Simulation summary

Li₄FeN₂ (space group Immm)
functional: PBEsol+SOC
net magnetization: 0.34 μB per atom

Li₅AgSe₄ (space group C2/m)
functional: SCAN
reflectivity at 589 nm: 22.30 %
589 nm refractive index: 1.417
extinction coefficient at 589 nm: 1.206
193 nm refractive index: 2.182
extinction coefficient at 193 nm: 1.117